{"compound": "CoPd2Ni", "space_group": "R3m", "method": "PET-OMat-S (machine-learned potential)", "elastic stiffness constant C44 [GPa]": 64.66, "VRH Poisson's ratio": 0.315, "polycrystalline P-wave velocity [km s⁻¹]": 5.088, "isotropic aggregate VS [km s⁻¹]": 2.643, "elastic-constant Debye temperature TD [K]": 371.6}
{"compound": "CoPd2Ni4", "space_group": "R3m", "method": "SevenNet-l3i5 (machine-learned potential)", "elastic stiffness constant C44 [GPa]": 63.05, "VRH Poisson's ratio": 0.341, "polycrystalline P-wave velocity [km s⁻¹]": 5.393, "isotropic aggregate VS [km s⁻¹]": 2.651, "elastic-constant Debye temperature TD [K]": 384.3}
{"compound": "NiAu2Zn3", "space_group": "P4/mmm", "method": "PET-OMat-S (machine-learned potential)", "elastic stiffness constant C44 [GPa]": 46.97, "VRH Poisson's ratio": 0.403}
{"compound": "NaBaNb2O6", "space_group": "P4/mmm", "method": "MACE-MPA-0 (machine-learned potential)", "elastic stiffness constant C44 [GPa]": 66.40, "VRH Poisson's ratio": 0.279}